Calculated properties

ordered YSBr₀.₅I₀.₅ (space group Pmm2, orthorhombic); r²SCAN+rVV10; mean electron mass: 0.71 electron masses
LaNbS₄ (space group C2/c, monoclinic); r²SCAN; volume: 24 Å³ per atom
ordered Zr₀.₅Ti₀.₂₅Hf₀.₂₅N (space group I4/mmm, tetragonal); mBEEF (remark: doubtful: it includes the strain energy of another functional's geometry); energy of formation: -1.8 eV per atom
Ba₂Bi₂O₂S₃ (space group C2/m, monoclinic); r²SCAN; mean electron mass: 0.45 electron masses
RhCo₂Al₄ (space group R3̄m, rhombohedral); PBEsol; density of states within about 0.2 eV of the Fermi level: 0.610 states/eV per atom; shear modulus (Hill average): 90.64 GPa; Young's modulus (Hill average): 228.9 GPa; elastic constant C11: 299.3 GPa; elastic constant C12: 104.7 GPa; elastic constant C13: 89.33 GPa
BaMgC2O6 (space group R-3), on the lattice of SrMgC2O6; r²SCAN; mean distance to the nearest neighbour: 1.500 Å; mean distance from the Ba site to its 6 nearest neighbours: 2.782 Å
SrCaLa₂Au (space group P4/mmm, tetragonal); SG4; volume: 40 Å³ per atom
AsF₄ (space group P1, triclinic), at 4.5 GPa; GW (G0W0 from r²SCAN); theoretical smallest direct gap: 8.504 eV
BaSrCa₂P₂O (space group I4mm, tetragonal), -0.5% uniaxial strain along [001]; MACE-MPA-0 (machine-learned potential); energy relative to the unstrained cell: 0.187 meV/atom; uniaxial stress, positive in tension: -0.489 GPa
K2NaPO4 (space group I-4); LDA (remark: doubtful); hole mass (harmonic mean over directions): 6.830 m_e
Ga₅AlP₃N₃ (space group P3m1, trigonal); PET-MAD-S 1.6 (machine-learned potential); energy of formation: -0.4 eV per atom
Cu₃Al (space group P6₃/mmc, hexagonal); PBEsol; resistivity at 300 K: 4 μΩ cm